Hf4TiMo in Amm2, at 8 GPa by PET-MAD-S 1.6 (machine-learned potential) => average volume per atom 19.0 Å3/atom
Ga2GeN in No. 194 by r²SCAN => average volume per atom 13.9 Å3/atom
MgGa2SnO6 in P-3m1 by rev-vdW-DF2 => average volume per atom 11.9 Å3/atom
Pd5AuP in No. 123 by WC => average volume per atom 15.1 Å3/atom